Calculated properties

Within r²SCAN, InAg3 (space group P-3m1, No. 164) (-1.2% biaxial strain in the (0001) plane) is found to have a density of states within about 0.2 eV of the Fermi level of 0.246 states/eV per atom, an energy relative to the unstrained cell of 2.612 meV/atom and a mean in-plane stress, positive in tension of -1.833 GPa.

ordered Sn0.25Si0.25Ge0.5 (space group Fmm2, No. 42) was studied in GGA-PBE, where its density of states within about 0.2 eV of the Fermi level equals 0.048 states/eV per atom.

CuCo2BiO4 (space group C2/m) (at 5 GPa) was studied in GGA-PBEsol (remark: doubtful), where its density of states within about 0.2 eV of the Fermi level equals 0.340 states/eV per atom.

hcp copper (space group P63/mmc, No. 194) (started as hcp) was studied in r2SCAN+D3(BJ), where its density of states within about 0.2 eV of the Fermi level equals 0.318 states/eV per atom and its mean Fermi velocity equals 10.01 10⁵ m/s.

Cr3SiP (space group P-421m) was studied in GGA-PBEsol, where its density of states within about 0.2 eV of the Fermi level equals 0.618 states/eV per atom, its spin polarisation near the Fermi level equals 48.73 % and its largest spin moment on one atom equals 1.317 μB.

Within GGA-PBEsol, a sheet of MoReS2Se2 (+0.5% biaxial strain in its plane) is found to have a density of states within about 0.2 eV of the Fermi level of 0.531 states/eV per atom.

TaNi3 (space group Pmmn) was studied in revTPSS, where its density of states within about 0.2 eV of the Fermi level equals 0.620 states/eV per atom.

Within optB86b-vdW, TiSSe (space group C2/m, No. 12) is found to have a density of states within about 0.2 eV of the Fermi level of 0.223 states/eV per atom.

Within PBEsol+D3(BJ), Ga2BAsSb2 (space group P3m1, No. 156) (remark: doubtful) is found to have a density of states within about 0.2 eV of the Fermi level of 0.037 states/eV per atom.

Within GGA-PBEsol, NiCoGe4 (space group R-3m, No. 166) (-0.5% uniaxial strain along [0001]) is found to have a density of states within about 0.2 eV of the Fermi level of 0.340 states/eV per atom, an energy relative to the unstrained cell of 0.174 meV/atom and a uniaxial stress, positive in tension of -0.672 GPa.

Sn2Fe5MnGe2 (space group Cm, No. 8) was studied in GGA-PBE, where its density of states within about 0.2 eV of the Fermi level equals 0.514 states/eV per atom, its spin polarisation near the Fermi level equals -5.70 % and its largest spin moment on one atom equals 2.185 μB.

SnSi2 (space group P-3m1, No. 164) was studied in rSCAN, where its density of states within about 0.2 eV of the Fermi level equals 0.222 states/eV per atom.